Computed values

Crystal & Symmetry & System & Method & Remark & Result \\
\hline
diamond cubic Si & Fd-3m, no. 227 & indium-chromium pair (In_Si–Cr_i), most stable geometry for each charge state & DD-r2SCAN & - & relaxation volume (charge 0) 18.4 Å³; slope of the formation energy with tensile biaxial strain in the (001) plane (charge 0) -144 meV/%; slope of the formation energy with tensile strain under uniaxial stress along [110] (charge 0, minimum over orientations) -77 meV/%; slope of the formation energy with tensile strain under uniaxial stress along [110] (charge 0, maximum over orientations) -57 meV/% \\
4H-SiC & P63mc & B on Si's site next to Cl on C's site, in its lowest form at each charge & DFT-r2SCAN & not checked against measurements & relaxation volume (charge +2, Fermi level at the valence band top) 3.8 Å³; relaxation volume (charge +2, Fermi level at the conduction band bottom) 4.5 Å³; slope of the formation energy with tensile biaxial strain in the (001) plane (charge +2, Fermi level at the valence band top) -194 meV/%; slope of the formation energy with tensile strain under uniaxial stress along [100] (charge +2, Fermi level at the valence band top, minimum over orientations) -98 meV/%; slope of the formation energy with tensile strain under uniaxial stress along [100] (charge +2, Fermi level at the valence band top, maximum over orientations) -37 meV/% \\
β-Ga2O3 & - & carbon-iron pair (CO–FeGa), most stable geometry for each charge state & DD-r2SCAN & not checked against measurements & relaxation volume (charge +1, Fermi level at the valence band top) 6.5 Å³; relaxation volume (charge +1, Fermi level at the conduction band bottom) 13.6 Å³ \\
monoclinic HfO2 & P21/c, no. 14 & lutetium-tungsten pair (LuHf–WHf), most stable geometry for each charge state & DFT-r2SCAN & not checked against measurements & relaxation volume (charge +1, Fermi level at the valence band top) -1.3 Å³; relaxation volume (charge +1, Fermi level at the conduction band bottom) -0.4 Å³; slope of the formation energy with tensile biaxial strain in the (001) plane (charge +1, Fermi level at the valence band top) 26 meV/%; slope of the formation energy with tensile strain under uniaxial stress along [100] (charge +1, Fermi level at the valence band top) 36 meV/% \\
diamond-cubic Ge & Fd-3m & Au on Ge's site, in its lowest form at each charge & DFT-r2SCAN & the spin is unsure & relaxation volume (charge -1, Fermi level at the valence band top) 4.2 Å³; relaxation volume (charge -1, Fermi level at the conduction band bottom) -3.3 Å³; slope of the formation energy with tensile biaxial strain in the (001) plane (charge -1, Fermi level at the valence band top, minimum over orientations) -156 meV/%; slope of the formation energy with tensile biaxial strain in the (001) plane (charge -1, Fermi level at the valence band top, maximum over orientations) 41 meV/%; slope of the formation energy with tensile strain under uniaxial stress along [110] (charge -1, Fermi level at the valence band top, minimum over orientations) -77 meV/%; slope of the formation energy with tensile strain under uniaxial stress along [110] (charge -1, Fermi level at the valence band top, maximum over orientations) 20 meV/% \\
quartz-type GeO2 & - & aluminum-yttrium pair (AlGe–YGe), most stable geometry for each charge state & HSEsol & the pair may not be bound; not checked against measurements & relaxation volume (charge -2, Fermi level at the valence band top) 17.8 Å³; relaxation volume (charge -2, Fermi level at the conduction band bottom) 3.6 Å³; slope of the formation energy with tensile biaxial strain in the (001) plane (charge -2, Fermi level at the valence band top) -82 meV/%; slope of the formation energy with tensile strain under uniaxial stress along [100] (charge -2, Fermi level at the valence band top, minimum over orientations) -47 meV/%; slope of the formation energy with tensile strain under uniaxial stress along [100] (charge -2, Fermi level at the valence band top, maximum over orientations) 0 meV/% \\
Au & Fm-3m & In on Au's site next to a vacancy of Au, in the lowest form on its migration path & DFT-PBEsol & a rival form or path lies close; this method missed its lab check & relaxation volume -4.0 Å³ \\
monoclinic O2Zr & - & chlorine-magnesium pair (ClO–MgZr), most stable geometry for each charge state & DFT-HSE06 & not checked against measurements & relaxation volume (charge -1, Fermi level at the valence band top) 7.5 Å³; relaxation volume (charge -1, Fermi level at the conduction band bottom) 8.0 Å³; slope of the formation energy with tensile biaxial strain in the (001) plane (charge -1, Fermi level at the valence band top) -150 meV/%; slope of the formation energy with tensile strain under uniaxial stress along [100] (charge -1, Fermi level at the valence band top) -72 meV/% \\